{"formula": "Al3P2As", "sg": "C222", "xc": "GFN1-xTB (tight binding)", "lowest zone-center optical phonon frequency (negative if imaginary) [cm-1]": 84.28}
{"formula": "Ni2LaMgSb2", "sg": "P-3m1", "case": "on the lattice of MgLaNi2As2", "xc": "r2SCAN", "average DOS within approximately ±0.2 eV of the Fermi level [states/eV per atom]": 0.457}
{"formula": "Tl2LaAcSe2S2", "sg": "P2/m", "xc": "SG4", "highest phonon frequency at q = 0 for the cell used in the calculation [cm-1]": 222.2, "excess enthalpy over a mechanical mixture of P2/m AcLaTl2Se4 and P2/m AcLaTl2S4 [meV per atom]": 3.821}
{"formula": "MoTiCAs", "sg": "P-6m2", "xc": "r2SCAN-L", "formation energy from the elements [eV per atom]": -0.62}
{"formula": "MoZr3", "sg": "P4/nmm", "xc": "LDA", "remark": "doubtful", "average DOS within approximately ±0.2 eV of the Fermi level [states/eV per atom]": 1.469}
{"formula": "PtTiGe", "sg": "P-6m2", "xc": "OFR2", "V/N [Å³/atom]": 15.2}
{"formula": "TlMn2AgTe4", "sg": "I-42m", "xc": "LDA", "remark": "doubtful: it includes the strain energy of another functional's geometry", "formation energy from the elements [eV per atom]": 0.18}
{"formula": "RhLaLiSb", "sg": "F-43m", "xc": "PBEsol", "polycrystalline Poisson's ratio ν (Hill average)": 0.302, "polycrystalline longitudinal elastic wave velocity vl [km/s]": 4.424, "transverse wave speed cT in a polycrystalline solid [km/s]": 2.354, "Debye temperature from elastic constants [K]": 291.5}
{"formula": "AlCoMn2", "sg": "F-43m", "case": "+3% shear strain between [110] and [001]", "xc": "r2SCAN", "strain energy [meV per atom]": 4.331, "τ [GPa]": 3.592}
{"formula": "Mg5SrSb4", "sg": "P-3m1", "xc": "B3PW91", "theoretical band gap [eV]": 1.29}
{"formula": "zinc germanium nitride", "sg": "P63/mmc", "xc": "LDA", "remark": "doubtful", "average DOS within approximately ±0.2 eV of the Fermi level [states/eV per atom]": 0.376}
{"formula": "VTa2N3", "sg": "P-62c", "xc": "WC", "remark": "doubtful: it includes the strain energy of another functional's geometry", "formation energy from the elements [eV per atom]": -1.49}
{"formula": "Cd2Pb4Se3S3", "sg": "C2", "xc": "r2SCAN", "V/N [Å³/atom]": 25.9}
{"formula": "LaAuAl", "sg": "C2/m", "xc": "vdW-DF2", "average DOS within approximately ±0.2 eV of the Fermi level [states/eV per atom]": 0.625}
{"formula": "ZnRb4Sb2", "sg": "R-3m", "xc": "PBEsol", "Debye temperature from elastic constants [K]": 115.6}
{"formula": "TcRbF6", "sg": "Fm-3m", "case": "+3% biaxial strain in the (110) plane", "xc": "r2SCAN", "remark": "doubtful", "shortest Rb–neighbor distance in the first coordination shell [Å]": 2.799, "longest Rb–X distance (X = first-shell neighbor) [Å]": 2.943}
{"formula": "TiCdCu2S2Se2", "sg": "Fmm2", "xc": "PBEsol", "Debye temperature from elastic constants [K]": 220.8}
{"formula": "AuNiTi4", "sg": "P4/mmm", "xc": "PET-OMat-S (machine-learned potential)", "V/N [Å³/atom]": 15.9}
{"formula": "B5N3PAs", "sg": "Imm2", "case": "+0.75% shear strain between [001] and [100]", "xc": "HSE06", "lowest zone-center optical phonon frequency (negative if imaginary) [cm-1]": 184.4}
{"formula": "CuSr2O4", "sg": "I4/mmm", "xc": "PET-MAD-S 1.6 (machine-learned potential)", "lowest zone-center optical phonon frequency (negative if imaginary) [cm-1]": 129.0}
{"formula": "Fe2RuCd3", "sg": "P4/mmm", "xc": "r2SCAN", "V/N [Å³/atom]": 16.5}
{"formula": "half-Heusler TiIrAs", "sg": "F-43m", "case": "at 2 GPa", "xc": "vdW-DF-C09", "V/N [Å³/atom]": 16.9}
{"formula": "ordered Ge0.25Si0.75", "sg": "P-6m2", "case": "on the lattice of SnSi3", "xc": "HSE06", "lowest zone-center optical phonon frequency (negative if imaginary) [cm-1]": 77.74}
{"formula": "HfSSe", "sg": "P3m1", "case": "-4.5% biaxial strain in the (0001) plane", "xc": "HSE12s", "theoretical Eg (direct) [eV]": 1.889}